DFT results

PBEsol on rescaled r²SCAN geometries predicts that the O-O pair (interstitial O) in Cu (Fm-3m) (supercell with 108 lattice sites) (remark: not checked against measurements) has a maximum binding energy among the configurations examined (attraction positive) of 0.316 eV.

RPBE//rev-vdW-DF2 gives the elementary step MoO2(CH3)Br* + H* → MoO2Br* + CH4* on Mo(110) (remark: only an estimate, as no saddle converged) an ETS − EIS, with the reactants adsorbed separately as the initial state of 1.58 eV.